Simulation summary

## Si–N bond cleavage in Si(NH2)(OH)2-N(SiH3)2 (a silicon nitride cluster model) by OH⁻ with N(CH3)4⁺ in aqueous solution, 3 additional explicit water molecules, 1 M preassociated etchant, associative pathway
ωB97M-V/SMD//B3LYP-D4 results
remark: this method missed its lab check
G(TS4) − G(separated reactants) for Si–N cleavage with H transfer at 25 °C: 40.9 kJ/mol
Gibbs free energy of the product complex relative to the separated reactants at 25 °C: -31.9 kJ/mol

## tetragonal P42/nmc phase of Hf0.5Zr0.5O2 with selenium on 1.56% of the anion sites, σ = 0, single SQS configuration, Hf16Zr16O63Se
r2SCAN+rVV10 results
remark: the tetragonal cell is distorted, and is tetragonal only on average
mean BEC of Hf: 5.27 e
mean BEC of Zr: 5.39 e
mean BEC of O: -2.68 e
mean BEC of Se: -1.74 e

## interstitial H in the subsurface of Si-terminated Mo3Si(110), least strongly bound atom of the H adlayer (10.3 nm⁻², 7 per cell), lowest-energy site at a depth of up to 2.15 Å, other adatoms remaining on the surface
rev-vdW-DF2 results
remark: this method missed its lab check on pure metals
ΔE relative to on-surface H: 0.62 eV

## P-4m2 InAlP2 doped with 1.4×10^21 cm^-3 Se on P sites (6.25% substitution), ordered alloy supercell, periodic charge-neutral doping, pristine r2SCAN lattice constants, SOC not included
r2SCAN results
remark: not checked against measurements
doped-to-undoped band velocity ratio at the Fermi surface, corrected for supercell band folding: 1.01
Fermi-surface spectral weight of the unfolded band: 94 %
projection of the band onto Se atoms at the Fermi surface: 3.2 %
fraction of the band on the replaced host atom prior to doping, at the Fermi surface: 2.1 %

## α-quartz silica, C–Cu defect pair (C_O–Cu_i), global-minimum configuration found for each charge state
HSE06 results
remark: the spin is unsure; the supercell may bias an open shell's anisotropy; not checked against measurements
E_f(strained) − E_f(unstrained) for q = +1 at EF = E_VBM, hydrostatic ΔV/V0 = -1.5%: 57 meV
E_f(strained) − E_f(unstrained) for q = +1 at EF = E_VBM, hydrostatic ΔV/V0 = +1.5%: -50 meV
E_form(ε_biax = -2%) − E_form(ε_biax = 0), (001) plane, q = +1, EF = EV: 163 meV
E_form(ε_biax = +2%) − E_form(ε_biax = 0), (001) plane, q = +1, EF = EV: -125 meV
change in defect formation energy at -1% strain under uniaxial stress along [100] for charge state +1, most favorable orientation, Fermi level at the VBM: 20 meV
change in defect formation energy at +1% strain under uniaxial stress along [100] for charge state +1, most favorable orientation, Fermi level at the VBM: -47 meV

## h-BN [P63/mmc], Be on B's site, at the measured lattice, charge 0, spin 1/2, about C2v symmetry, nucleus: N with 3 B at 1.44 to 1.45 Å, 2.45 Å from the atom with the most spin, mean of 2 alike
r2SCAN on HSE06 geometries results
remark: in a test radical the isotropic part was over 25% off the all-electron value
isotropic part of the nitrogen-14 hyperfine tensor: 2.49 MHz
axial part b of the ¹⁴N hyperfine interaction (A∥ = a_iso + 2b): 2.27 MHz

## HZO (HfZrO4) [Pc, #7], Pt substitutional on Hf, polar orthorhombic phase, Hf and Zr in alternate (001) planes, charge -1, spin 1/2, about C1 symmetry, nucleus: Zr with 7 O at 2.03 to 2.28 Å, 3.22 Å from the atom with the most spin
r2SCAN on HSE06 geometries results
remark: hardly checked against measurements for such a metal; the isotropic part is numerically unsure by about 3 MHz; the isotropic part lacks core polarization; in a test radical the isotropic part was over 25% off the all-electron value
⁹¹Zr Fermi contact term A_iso: 3.34 MHz

## non-crystalline In–Ga–Zn oxide with [In]:[Ga]:[Zn] = 3:1:1, O atom (bonded to 4 In at 2.05 to 2.31 Å), defect-free quenched configuration #5
LAK on r2SCAN geometries results
remark: such values missed their lab check; a learned potential made the glass
¹⁷O C_Q: 1.92 MHz